{"compound": "MgHfO3", "space_group": "Cmcm", "method": "mBEEF", "hole mass (harmonic mean over directions) [m_e]": 0.898}
{"compound": "cubic BiLiRuZr", "space_group": "F4̄3m, #216", "method": "SCAN+rVV10", "theoretical band gap [eV]": 0.76}